Simulation summary

At the r2SCAN shifted to the HSE06 gap level, NaBa4Al2B8O18Cl3 (P42nm) shows a direct optical absorption onset E_onset at 1 μm⁻¹ of 7.04 eV, a calculated optical absorption onset relative to E_g of 0.95 eV, a direct optical absorption onset E_onset at 10 μm⁻¹ of 7.64 eV, a linear absorption coefficient (direct transitions, 589 nm) of 0.00 per μm and a theoretical maximum power conversion efficiency of a 0.5 μm thick solar cell from direct absorption of 0.0 %. According to HSE06, C13H11ClCuN3 (Cmc2_1) has a calculated minimum vertical gap between the valence and conduction bands of 2.51 eV and a calculated E_g (with SOC) of 2.45 eV. According to r²SCAN, TiZnInGa (Pmmm) has a V_zz at the Ti nucleus of 0.40 ×10²¹ V/m², a quadrupole asymmetry parameter for titanium of 0.24, a magnitude of the Ti quadrupole coupling constant of 2.37 MHz, a max. NQR freq. (Ti) of 0.504 MHz, a V_zz at the Zn nucleus of 4.26 ×10²¹ V/m² and a quadrupole asymmetry parameter for zinc of 0.24. According to r2SCAN+U, ZnTiMo(PO4)3 (R3c) has a rate of change of the band gap with pressure of -2.8 meV/GPa, a calculated derivative of the band gap with respect to ln V of 0.39 eV, a calculated dE_g^dir/d ln V of 0.37 eV, a slope of ln(magnetic moment) vs. ln(volume) of 0.07 and a bulk modulus of 136 GPa. According to r²SCAN, ScMnPdPt (F-43m) has a Mn-site μ_spin magnitude (incl. SOC) of 4.22 Bohr magnetons, a Pt-site μ_spin magnitude (incl. SOC) of 0.19 Bohr magnetons and a net spin moment with SOC of 4.61 μB per formula unit. According to r²SCAN, Sc2Mn2Si2C (C2/m) has a calculated bandgap energy of 0.00 eV. According to r2SCAN+U, LaCrTiO6 (P-31c) has a V_zz at the La nucleus of -6.48 ×10²¹ V/m², a quadrupole asymmetry parameter for lanthanum of 0.00, a magnitude of the La quadrupole coupling constant of 32.3 MHz, a max. NQR freq. (La) of 6.92 MHz, a V_zz at the Cr nucleus of -11.5 ×10²¹ V/m² and a quadrupole asymmetry parameter for chromium of 0.00. At the r²SCAN level, recoil-free γ-ray resonance absorption by ruthenium-99 in Sc3FeRu2 (P4/mmm) shows a Ru isomer shift relative to Ru metal of -0.12 mm/s, a signed quadrupole coupling constant (QCC) of Ru of -0.11 mm/s, a V_zz at the Ru nucleus of -1.37 ×10²¹ V/m² and a quadrupole asymmetry parameter for ruthenium of 0.00.